amorphous Si3N4 with 4.3×10¹⁴ cm⁻² NH2 and 4.3×10¹⁴ cm⁻² NH, reaction N-H* + MoO2Cl2 → N-MoO2Cl* + HCl at a full inhibitor layer of dichlorodimethylsilane (bound by SiMe2Cl2 + H* → SiC2H6Cl* + HCl; 2.6 per nm²), 10 Pa gas pressure, 1.16 nm² cell
functional: transition-state theory on optB88-vdW//r²SCAN+rVV10
remark: not checked against measurements; its edge-sharing tetrahedra may be unusually reactive; one patch of a glass that a learned potential made; the slab has a lower form; with estimated vibrations
Arrhenius activation energy of the reaction from the adsorbed state (400 °C): 1.26 eV
log10 of the rate constant of the reaction from the adsorbed state in s⁻¹ (400 °C): 3.8
log10 of the reverse rate constant in s⁻¹ (400 °C): 9.6
log10 of the reaction probability per collision (400 °C): -9.4

amorphous SiO2 with 4.1×10¹⁴ OH/cm², reaction W(CO)6 → W(CO)5* + CO at a full inhibitor layer of (dimethylamino)trimethylsilane (bound by SiMe3(NMe2) + H* → SiC3H9* + C2H7N; 2.8 per nm²), 10 Pa gas pressure, 1.45 nm² cell
functional: transition-state theory on r²SCAN+rVV10
remark: not checked against measurements; an unconfirmed saddle; one patch of a glass that a learned potential made; the slab has a lower form; with estimated vibrations
Arrhenius activation energy of the reaction from the adsorbed state (250 °C): 2.18 eV
log10 of the prefactor of the reaction from the adsorbed state in s⁻¹ (250 °C): 12.1
log10 of the rate constant of the reaction from the adsorbed state in s⁻¹ (250 °C): -8.9
log10 of the reverse rate constant in s⁻¹ (250 °C): 7.4
log10 of the reaction probability per collision (250 °C): -21.2